We ran r2SCAN on an O vacancy holding one H (charge 0; as H on metal; the missing O was bonded to 3 In and 1 Zn; nearest metals In at 2.1 Å, Zn at 2.3 Å, In at 2.5 Å, In at 2.8 Å and Ga at 3.0 Å) in amorphous InGaZnO4 (remark: not checked against measurements; a learned potential made the glass; this form is never the stable one in HSE06) and found that its overall ESR hyperfine broadening from In, Ga and H nuclei (standard deviation σ) is 669.2 mT, its residual In, Ga and H hyperfine-induced ESR width without the dominant nucleus (SD of the full spectrum about its centre) is 16.2 mT and its effective fraction of the ~170-atom cell over which the spin is delocalised (participation ratio) is 0.031.

When H2O adsorbed on a full inhibitor layer of pivalic acid (bound by tBuCOOH + OH* → C5H9O2* + H2O; 2.8 per nm²) on amorphous SiO2 with 4.1×10¹⁴ OH/cm² (1.45 nm² supercell) is calculated with transition-state theory on ωB97M-V//r2SCAN+rVV10 (remark: r2SCAN+rVV10 missed its lab check on layers' densities and losses; one patch of a glass that a learned potential made; the slab has a lower form), the kB T² d ln k_des/dT for molecular desorption at 250 °C is 0.38 eV, the log10 of the rate coefficient for molecular desorption in s⁻¹ at 150 °C is 10.0, the log10 of the rate coefficient for molecular desorption in s⁻¹ at 250 °C is 10.9, the log10 of the rate coefficient for molecular desorption in s⁻¹ at 350 °C is 11.5 and the log10 of the rate coefficient for molecular desorption in s⁻¹ at 450 °C is 11.9.